formula	space group	case	theory	effective mass of electrons [mₑ]
C30H18	P21/c	at 2 GPa	r²SCAN+D3(BJ)	1.73